Computed values

formula & space group & system & functional & remark & formation energy relative to the most stable Mn site in the extreme Ru-rich limit, where a native defect has zero formation energy [eV] & formation energy relative to the most stable Mn site in the extreme Al-rich limit, where a native defect has zero formation energy [eV] & defect formation energy relative to the lowest-energy Mn site, with chemical potentials halfway between their extremes [eV] \\
\hline
RuAl & Pm-3m & Mn on Ru's site & r2SCAN & not checked against measurements & 1.08 & 0.00 & 0.13 \\